| compound | system | theory | remark | result |
|---|---|---|---|---|
| AbbA CbbC-stacked GaSe-type Ga2SeTe bilayer, upper layer Se-Ga-Ga-Te and lower layer Te-Ga-Ga-Se from the bottom | sites labeled bottom to top, uppercase for anions and lowercase for cations | optB86b-vdW | not checked against measurements | rigid-layer shear mode frequency 15.7 cm^-1; rigid-layer LBM frequency 22.6 cm^-1 |
| Be in place of Ga at the 180° domain wall on (21-30) in wurtzite GaN | an IDB* with a kink every 2½ cells, whose step moves those kinks, charge -1, one defect per 87 Å² of wall | r²SCAN+rVV10 | not checked against measurements | barrier to domain-wall motion in the defect-free reference, same wall area 1.138 eV |